{"formula": "InGaZnO4 (amorphous)", "case": "In atom (neighbours O at 2.11, 2.11, 2.13, 2.14 and 2.14 Å; nearest metal Ga at 2.98 Å; 2.37 Å from the defect) at an O vacancy (charge +1; the missing O was bonded to 3 In and 1 Zn; nearest metals In at 2.1 Å, In at 2.3 Å, In at 2.4 Å, Zn at 2.4 Å and Zn at 3.0 Å)", "xc": "LAK on r2SCAN geometries", "remark": "a learned potential made the glass; it may ionize in a larger cell; this form is never the stable one in HSE06", "s-orbital spin population in the atom's PAW sphere [electrons]": 0.008, "on-site p spin magnetisation within the PAW radius [electrons]": 0.005, "d spin density integrated over the atom's PAW sphere [electrons]": 0.005}
{"formula": "(101)-oriented α-cristobalite SiO2 with a single-silanol surface concentration of 4.9 × 10¹⁴ cm⁻²", "case": "surface O atom (bonded to H and Si, and to Al of the adsorbate; 0.1 Å above the adsorbate-free surface's top heavy atom) beside intact adsorbed AlMe3, coverage = 0.61/nm2", "xc": "r2SCAN+rVV10", "O–H bond length [Å]": 0.97, "O–Si bond length [Å]": 1.66, "substrate–adsorbate bond distance d(O–Al) [Å]": 2.01}